a-GaZnO (Ga:Zn = 5:1), Ga atom (bonded to 5 O; 3.80 Å from the defect) at interstitial H (charge -1; as H on metal; nearest metals Ga at 1.7 Å, Ga at 1.9 Å, Ga at 2.7 Å, Ga at 3.3 Å and Ga at 3.4 Å) by HSE06 on r2SCAN geometries (remark: such values missed their lab check; a learned potential made the glass; usually not the lowest form at this charge) -> ⁷¹Ga QCC (C_Q) -24.5 MHz
a-InGaO (In:Ga = 1:5), Ga atom (bonded to 5 O; 2.73 Å from the defect) at interstitial H (charge -1; as a hydroxyl; nearest metals Ga at 2.3 Å, Ga at 2.7 Å, Ga at 2.7 Å, Ga at 2.7 Å and In at 2.8 Å) by LAK on r2SCAN geometries (remark: such values missed their lab check; a learned potential made the glass; metals trap two of the electrons, and in HSE06 such forms are almost never as stable as charge +1; includes a lasting rearrangement of the glass) -> ⁷¹Ga QCC (C_Q) -13.6 MHz
amorphous In-Ga-Zn oxide (In:Ga:Zn = 1:4:1), Ga atom (bonded to 4 O at 1.83 to 1.90 Å), defect-free, quenched sample 8 by r2SCAN with semicore states (remark: such values missed their lab check; a learned potential made the glass) -> ⁷¹Ga QCC (C_Q) 12.9 MHz